DFT results

Q: What does r²SCAN give for hexagonal BaGeO₃ in P6₃/mmc?
A: The volume is 14 Å³/atom.